Computed values

RPBE//rev-vdW-DF2 predicts that *Al(CH<sub>3</sub>CH(CH<sub>2</sub>)CH<sub>3</sub>)3Cl + *RuCl(CO)<sub>3</sub> → *Al(CH<sub>3</sub>CH(CH<sub>2</sub>)CH<sub>3</sub>)2Cl + *Ru(CH<sub>3</sub>CH(CH<sub>2</sub>)CH<sub>3</sub>)Cl(CO)<sub>3</sub> over RuAl(100) (Al-terminated) (remark: this method puts whole depositions too far uphill) has a reaction energy (each species adsorbed separately) of 0.47 eV.
RPBE//r²SCAN+rVV10 predicts that the reaction Cl* + H* → HCl(g) (recombinative desorption) at neighbouring atoms of two dimers in one row (Si-Cl and Si-H) on Si(001)-2×1 surface with a single subsurface Sb atom beneath the reactive site, otherwise clean (2.36 nm² slab cell) (remark: not checked against measurements) has a reaction energy (to the separated products) of 2.29 eV, a reaction energy (to the adsorbed products, before desorption) of 2.25 eV and a desorption energy of the gaseous product of 0.04 eV.
ωB97M-V//r²SCAN+rVV10 gives the reaction [C4H7O2]* + Ru(EtCp)2 → EtCp* + [C4H7O2]Ru(EtCp) (Ru(EtCp)2 = bis(ethylcyclopentadienyl)ruthenium) at a full inhibitor layer of butanoic acid (bound by nPrCOOH + OH* → C4H7O2* + H2O; 3.4 per nm²) on amorphous SiO2 with 4.1 OH per nm² (1.45 nm² cell) (remark: not checked against measurements; one patch of a glass that a learned potential made; the by-product is still bonded; the slab has a lower form) a reaction energy (from the separated reactants to an intermediate that still holds the by-product) of 2.27 eV.
optB88-vdW//rev-vdW-DF2 predicts that the reaction RuCp2* + H* → Ru(Cp)* + CpH* on Ru(10-15) (remark: this method puts whole depositions too far uphill) has a reaction energy (each species adsorbed separately) of -1.35 eV.
r²SCAN+rVV10 predicts that the etch step *Ti + *F → TiF(g) (the Ti is an adatom, and takes F from the terrace) on Ti(0001) with a terrace F coverage of 0.8 nm⁻² (lateral cell area of 1.19 nm²) (remark: not checked against measurements; r2SCAN+rVV10's magnetism here may be an artefact; the open-shell product is less sure) has a reaction energy (to the separated products) of 4.48 eV and a desorption energy of the gaseous product of 4.15 eV.
r²SCAN+rVV10//rev-vdW-DF2 gives the reaction Al(EtCp)(CH3)* → Al(EtCp)* + CH3* on Al/Co-terminated CoAl(110) (remark: this method puts whole depositions too far uphill; the slab's lower magnetic state isn't used) a reaction energy (each species adsorbed separately) of 0.23 eV.
optB88-vdW//r²SCAN+rVV10 gives the reaction BuNH2 → C4H10N* + H* (by N-H scission; BuNH2 = butylamine) on a-Al<sub>2</sub>O<sub>3</sub> slab with 7.2 surface OH per nm² (lateral cell area: 1.11 nm²) (remark: not checked against measurements; one patch of a glass that a learned potential made; the slab has a lower form) a reaction energy (from the separated reactants to the adsorbed products) of -0.54 eV.
rev-vdW-DF2 on r²SCAN+rVV10 geometries gives the reaction La-O + HF → La-F + H-O of one molecule with one La-O bond in a-La<sub>2</sub>O<sub>3</sub> (lowest identified by screening such bonds) (remark: the same calculation in r2SCAN+rVV10 missed its lab check on reaction energies; a learned potential made the glass; the search is unsure in glasses with a metal; the attacked bond doesn't fully break) a reaction energy (from the free gas and the empty glass, negative if favourable) of -2.91 eV.
optB88-vdW//r²SCAN+rVV10 predicts that the reaction O-H* + Hf(OtBu)4 → O-Hf(OtBu)3* + tBuOH (Hf(OtBu)4 = tetrakis(tert-butoxo)hafnium) at a full inhibitor layer of butanethiol (bound by BuSH + OH* → C4H9S* + H2O; 3.3 per nm²), less one molecule per cell, on a-HfO<sub>2</sub> slab with 6.7 surface OH per nm² (lateral cell area: 1.19 nm²) (remark: not checked against measurements; one patch of a glass that a learned potential made; the separated products may be too high) has a reaction energy (from the separated reactants to the separated products) of -0.93 eV.
HSE06-D3(BJ)//r²SCAN+rVV10 predicts that the reaction N-H* + SiH3(NiPr2) → N-SiH2(NiPr2)* + H2 (SiH3(NiPr2) = (diisopropylamino)silane) on amorphous Si3N4 with 4.3 NH2 and 4.3 NH per nm² (1.16 nm² cell) (remark: not checked against measurements; its edge-sharing tetrahedra may be unusually reactive; one patch of a glass that a learned potential made; the slab has a lower form) has a reaction energy (from the separated reactants to the adsorbed products) of -0.97 eV, a reaction energy (from the separated reactants to the separated products) of -0.91 eV, a reaction energy (from the separated reactants to the separated products, with the surface annealed) of -1.17 eV and a desorption energy of the gaseous product of 0.06 eV.
r²SCAN+rVV10 predicts that the reaction O-[C4H12NSi]* + Hf(NMe2)4 → O-Hf(NMe2)3* + [C4H12NSi]NMe2* (Hf(NMe2)4 = tetrakis(dimethylamido)hafnium) at a full inhibitor layer of bis(dimethylamino)dimethylsilane (bound by SiMe2(NMe2)2 + H* → SiC4H12N* + C2H7N; 2.0 per nm²), less one molecule per cell, on a-TiO<sub>2</sub> slab with 4.1 surface OH per nm² (lateral cell area: 1.46 nm²) (remark: not checked against measurements; one patch of a glass that a learned potential made) has a reaction energy (from the separated reactants to the adsorbed products) of -1.33 eV.
r²SCAN+rVV10//rev-vdW-DF2 predicts that the reaction Mo(NH)Cl* → Mo(HCl)N* on Mo/N-terminated β-Mo2N(001) (remark: this method puts whole depositions too far uphill) has a reaction energy (each species adsorbed separately) of 2.50 eV.
rev-vdW-DF2 predicts that the reaction CH2CHC* → CH2* + CHC* on Si-terminated PtSi(011) (axes b < a < c) (remark: not checked against measurements) has a reaction energy (each species adsorbed separately) of 0.76 eV.
r²SCAN+rVV10//rev-vdW-DF2 gives the reaction SiH3CH3* → CH3* + SiH3* on Si-terminated C54-TiSi2(111) (remark: not checked against measurements) a reaction energy (each species adsorbed separately) of 0.03 eV.
optB88-vdW//rev-vdW-DF2 predicts that CH<sub>3</sub>OH(a) → CH<sub>3</sub>(a) + OH(a), CoSi(100), Co/Si termination (remark: not checked against measurements) has a reaction energy (each species adsorbed separately) of -1.02 eV.
RPBE//rev-vdW-DF2 predicts that the reaction CH* → C* + H* on Si-terminated TiSi(210) (axes b < c < a) (remark: not checked against measurements; the surface itself rearranges) has a reaction energy (each species adsorbed separately) of 0.94 eV.
rev-vdW-DF2//r²SCAN+rVV10 gives the reaction SiH2Cl* → SiH2* + Cl* (decomposition of an adsorbed fragment; the group's Cl moves to a surface Si atom that is three or more bonds from its site, and its Si atom bonds to a surface Si atom that is two bonds from its site) at the two atoms of one dimer (Si-SiH2Cl and Si-Cl) on otherwise clean Si(001)-2×1, with one Ge atom just under the site (2.36 nm² cell) (remark: not checked against measurements) a reaction energy (to the product, at the best site found) of -0.80 eV.
optB88-vdW//rev-vdW-DF2 predicts that NCCN_ad → 2 CN_ad on Ir(111) (remark: not checked against measurements) has a reaction energy (each species adsorbed separately) of -0.45 eV.
RPBE//rev-vdW-DF2 predicts that loss of one H atom from adsorbed SiH<sub>2</sub>I<sub>2</sub> to the surface, forming SiHI<sub>2</sub>* and H*, on Si-terminated MoSi<sub>2</sub>(112) in the tetragonal phase (remark: not checked against measurements) has a reaction energy (each species adsorbed separately) of -1.18 eV.
optB88-vdW//rev-vdW-DF2 predicts that the elementary step CH<sub>3</sub>CH(CH)NCHCNC(CH<sub>2</sub>)CH<sub>2</sub>* + O* → CH<sub>3</sub>CH(C)NCHCNC(CH<sub>2</sub>)CH<sub>2</sub>* + OH* on Ni(111) (remark: not checked against measurements) has a reaction energy (each species adsorbed separately) of 0.06 eV.
r²SCAN on r²SCAN+rVV10 geometries gives the reaction Si-C + HF → Si-F + H-C of one molecule with one Si-C bond in amorphous SiBCN containing 8 atomic percent hydrogen (modeled as Si<sub>28</sub>B<sub>24</sub>N<sub>54</sub>C<sub>8</sub>H<sub>10</sub>) (3 typical bonds, averaged) (remark: the same calculation in r2SCAN+rVV10 missed its lab check on reaction energies; the glass is a bond-switching model; this glass's gap and easiest reactions may be those of defects; many such bonds gave no path) a reaction energy (from the free gas and the empty glass, negative if favourable) of -0.02 eV.
r²SCAN+rVV10 predicts that the reaction CoCp2 → C10H9Co* + H* (by C-H scission; CoCp2 = bis(cyclopentadienyl)cobalt) on bare tungsten(110) (lateral cell area: 1.13 nm²) (remark: not checked against measurements) has a reaction energy (from the separated reactants to the adsorbed products) of -2.82 eV.
r²SCAN+rVV10 predicts that the etch step (*Ge)(*GeH)GeF2 + F2(g) → (*Ge)GeF3 + *GeHF (F2 breaking the Ge-Ge chain bond; once the site has reacted with 1 HF) on H/Ge(110) at a coverage of one H on every top-layer Ge atom (periodic slab with a lateral area of 1.36 nm²) (remark: not checked against measurements) has a reaction energy (from the separated reactants to the product) of -5.92 eV and a reaction energy (from the separated reactants to the product, at the best site found) of -6.23 eV.
optB88-vdW//rev-vdW-DF2 predicts that the dissociation of adsorbed HI into adsorbed H and I on Cu(111) (remark: not checked against measurements) has a reaction energy (each species adsorbed separately) of -1.54 eV.
rev-vdW-DF2 gives the reaction MoN* → Mo* + N* on Mo(110) (remark: this method puts whole depositions too far uphill) a reaction energy (each species adsorbed separately) of 0.04 eV.
ωB97M-V//r²SCAN+rVV10 gives the reaction O-H* + O-Ti(OiPr)3* → (O)2Ti(OiPr)2* + iPrOH (later ligand exchange; following O-H* + Ti(OiPr)4 → O-Ti(OiPr)3* + iPrOH; the grafted Ti is bonded to one O and one OH of the surface) on amorphous InGaZnO<sub>4</sub> with an areal OH density of 6.9 groups/nm² (1.16 nm² slab cell) (remark: not checked against measurements; one patch of a glass that a learned potential made) a reaction energy (to the separated products) of 1.05 eV, a reaction energy (to the adsorbed products, before desorption) of 0.09 eV and a desorption energy of the gaseous product of 0.96 eV.
RPBE//rev-vdW-DF2 gives the reaction of adsorbed SiH<sub>4</sub> with adsorbed F to give adsorbed SiH<sub>3</sub> and HF on silicon-terminated IrSi(011) (lattice constants b < a < c) (remark: not checked against measurements) a reaction energy (each species adsorbed separately) of 0.25 eV.
r²SCAN+rVV10 predicts that the reaction O-H* + Hf(NO3)4 → O-Hf(NO3)3* + HNO3 on amorphous MoO3 with 4.1 OH per nm² (a model of molybdenum's native oxide) (1.46 nm² cell) (remark: not checked against measurements; one patch of a glass that a learned potential made) has a reaction energy (from the separated reactants to the adsorbed products) of -0.70 eV.
rev-vdW-DF2//r²SCAN+rVV10 predicts that the reaction HfCp2Cl2 → Hf(C5H5)2Cl* + Cl* (HfCp2Cl2 = dichlorobis(cyclopentadienyl)hafnium) on hydroxylated ZrO<sub>2</sub>(-111) in the monoclinic phase, with 4.5 bridging OH/nm² (lateral cell area: 1.33 nm²) (remark: not checked against measurements) has a reaction energy (from the separated reactants to the adsorbed products, with the surface annealed) of -1.62 eV.
optB88-vdW//rev-vdW-DF2 gives the reaction CH2CHCH2* → CH2CCH2* + H* on Si-terminated NiSi2(111) (remark: not checked against measurements) a reaction energy (each species adsorbed separately) of 0.23 eV.
rev-vdW-DF2 gives SiHF<sub>2</sub>* → SiHF* + F* on the Si-terminated NbSi<sub>2</sub>(10-12) surface (remark: not checked against measurements; the surface itself rearranges) a reaction energy (each species adsorbed separately) of -0.07 eV.
optB88-vdW//r²SCAN+rVV10 gives the reaction HfCl4 → HfCl3* + Cl* at a full inhibitor layer of acetylacetone (enol) (bound by Hacac + OH* → C5H7O2* + H2O; 2.8 per nm²) on Cu2O(100) with 5.6 bridging OH per nm² (a model of copper's native oxide) (1.43 nm² cell) (remark: not checked against measurements; in the adsorbed product the ligand only bridges to the surface) a reaction energy (from the separated reactants to the adsorbed products) of -0.70 eV.